First-principles data

ordered Mg0.5Zn0.5S0.5Se0.5 in P3m1, trigonal, neutral H interstitial (H_{i}), 36-atom supercell / DFT-PBE / total spin moment per cell 0.925 μ_B / largest atomic spin magnetic moment 0.182 μ_B
orthorhombic tridymite (SiO2) in C2221, orthorhombic, (110) surface plane, slab thickness = 13.2 Å / r²SCAN+rVV10 / computed E_gap 2.07 eV [measured: bulk SiO2 (quartz, P3121): band gap 9.0 eV (approximate)]
WSi3C4 in P-43m / DFT-PBEsol / near-Fermi-level density of states (DOS, window half-width ≈ 0.4 eV) 0.520 states/eV per atom / Voigt–Reuss–Hill shear modulus 100.7 GPa / Hill-averaged Young's modulus 260.0 GPa / maximum phonon frequency at Γ (simulation cell) 817.2 cm^-1 / ΔH_mix relative to SiC (F-43m) and WC (F-43m) 324.4 meV atom⁻¹ / Poisson's ratio νH in the Hill approximation 0.292
CaCuP (11-20) in P63/mmc, hexagonal, slab thickness = 8.0 Å / DFT-r2SCAN / EA 2.69 eV
AgBiMo2O8 in I-4, tetragonal / PBEsol+U / effective mass of electrons 1.52 m_0
InBP2 in R3m, rhombohedral / DFT (LDA) / near-Fermi-level density of states (DOS, window half-width ≈ 0.4 eV) 0.113 states/eV per atom
γ-LiAlO2 (001), slab thickness = 7.8 Å / PW91 (remark: doubtful: it includes the strain energy of another functional's geometry) / surface energy γ 1.81 J m⁻²
ordered LiTa0.5Nb0.5O3 in R-3, rhombohedral, neutral Ta-on-Nb antisite (Ta_{Nb}), 40-atom supercell / DFT-PBEsol / average nearest-neighbor outward relaxation at the defect site 0.003 angstrom / maximum host-atom displacement Δr_max 0.007 angstrom
MoN in P63/mmc / rev-vdW-DF2 / near-Fermi-level density of states (DOS, window half-width ≈ 0.4 eV) 0.412 states/eV per atom
TiWN2 in P-6m2, hexagonal, substitutional Mn on the W site (Mn_{W}), substituted fraction x = 1/9 / DFT-PBEsol / near-Fermi-level density of states (DOS, window half-width ≈ 0.4 eV) 0.321 states/eV per atom / spin polarisation near the Fermi level 19.58 % / total spin moment per cell 2.078 μ_B / largest atomic spin magnetic moment 2.342 μ_B
WRuO4 in Cmmm, orthorhombic / PET-OMAD-S (machine-learned potential) (remark: without LO-TO splitting) / highest Γ-point phonon frequency 755 cm^-1
beta-Si3N4 in P63/m, hexagonal, substitutional Al on the Si site (Al_{Si}), substituted fraction x = 1/12 / PW91 (remark: doubtful) / total spin moment per cell 0.356 μ_B / largest atomic spin magnetic moment 0.112 μ_B
Al4N3P in Pm, monoclinic, neutral N-on-P antisite (N_{P}), biaxially strained by +1.5% in the (001) plane (ordered-cell indices), supercell of 32 atoms / HSE06@PBE / computed largest energy gap near the Fermi level 2.146 eV / computed highest occupied to lowest unoccupied eigenvalue gap 2.146 eV
ReRu (10-10) in P-3m1, trigonal, slab thickness = 4.8 Å / DFT (LDA) (remark: doubtful: it includes the strain energy of another functional's geometry) / surface energy γ 3.39 J m⁻²
ordered Al0.25In0.75P in P-43m, cubic, neutral In-on-P antisite (In_{P}), 32-atom supercell / DFT-PBE (remark: doubtful: the moment doesn't fit the electron count, so bands are partly filled on this k-mesh) / total spin moment per cell 0.892 μ_B / largest atomic spin magnetic moment 0.061 μ_B
Nb3Te4 (0001) in P63/m, hexagonal, slab thickness = 9.0 Å / DFT-PBEsol / near-Fermi-level density of states (DOS, window half-width ≈ 0.2 eV) 0.935 states/eV per atom